r2SCAN meta-GGA predicts that a Si dangling bond (backed by three Si, a centre of the Pb family) near the interface of SiO2 on Si(110) (0.8 Å into the Si from interface 2) (remark: one site in one model; shallow levels aren't counted) has a stable charge across the gap of Si of 0.00 e.

r2SCAN meta-GGA predicts that a Si dangling bond (backed by two Si and one O) with added F near the interface of La-doped HfO2/SiO2 on Si(001) (0.5 Å into the Si from interface 1, the upper (001) face of Si against SiO2) (remark: one site in one model; shallow levels aren't counted; a lower structure may be missing) has a stable charge across the gap of Si of 0.00 e.

TASK gives oxygen vacancy (V_O) in the vicinity of the Si$_4$O$_5$N$_2$/Si(001) interface (0.3 Å into the amorphous Si4O5N2 from interface 1) (remark: one site in one model; shallow levels aren't counted) a stable charge across the gap of Si of 0.00 e.